Computed values

compound, symmetry, system, theory, remark, result
the gas-phase reaction TiCl3(OiPr) → TiCl3(OH) + propene, -, -, ωB97M-V//PBE0-D3(BJ), not checked against measurements, ΔrH(298 K) 87.2 kJ/mol; G(products) − G(reactants) at 298 K and 1 bar 32 kJ/mol; G(products) − G(reactants) at 500 K and 1 bar -9 kJ/mol; G(products) − G(reactants) at 700 K and 1 bar -50 kJ/mol
PtIn, C2/m, "r2SCAN structure, axes b < c < a", r²SCAN, -, ⟨v_F⟩ 7.84 ×10⁵ m/s
an isolated pair of neutral Li and Rh atoms, -, "lowest electronic state found, relative to the separate atoms", scalar-relativistic MP2, not checked against measurements, interaction energy ΔE_int at 1.4 Å 1.237 eV; interaction energy ΔE_int at 1.5 Å 0.240 eV; interaction energy ΔE_int at 1.6 Å -0.254 eV; interaction energy ΔE_int at 1.8 Å -1.013 eV; interaction energy ΔE_int at 2 Å -1.671 eV
α-Al2O3, R-3c, interstitial As atom (As(i)), G0W0@r²SCAN + r²SCAN relaxation energies, a lower state may be missing; an unsure finite-size correction; the host's gap may be too narrow; not converged with the cell's size; not checked against measurements, (+3/+1) charge transition level above the VBM 5.00 eV